First-principles data

surface reaction SiCl2OCH(CH2N(CH3)2)(CH3)(ads) → SiClOCH(CH2N(CH3)2)(CH3)(ads) + Cl(ads) on NiSi2(111) with Si termination by harmonic transition-state theory on r2SCAN+rVV10//rev-vdW-DF2 (remark: the same calculation in rev-vdW-DF2 missed its lab check on barriers) → log10 k_fwd (s⁻¹) at 200 °C 1.9, log10 k_fwd (s⁻¹) at 300 °C 3.9, log10 k_fwd (s⁻¹) at 400 °C 5.3, log₁₀(k_−1/s⁻¹), reverse step, per site with θ = 1 for each reacting adsorbate, T = 300 °C 5.9
dissociative ionization of gaseous CHF2CN by electron impact to give CHF2 + CN⁺ + 2 e⁻, parent molecule: difluoroacetonitrile by r2SCAN-D4//ωB97X-D3(BJ) → thermodynamic threshold energy at 0 K 18.50 eV
gas-phase dissociation SbH2Me⁺ → SbHMe + H⁺ by ωB97M-V//ωB97X-D3(BJ) (remark: not checked against measurements) → energy of dissociation at 0 K 7.56 eV
Ga_Hf near the a-HfO2/a-InGaZn4O7 interface, 0.7 Å into the amorphous HfO2 from interface 1, at a site bonded to 5 O, Fermi level at the VBM of amorphous InGaZn4O7, against α-Ga and hcp Hf by HISS (remark: one site in one model; a hybrid's energy for a metal is a doubtful reference; not checked against measurements) → formation energy (q = +1) 4.68 eV, formation energy (q = 0) 6.78 eV, formation energy (q = -1) 8.24 eV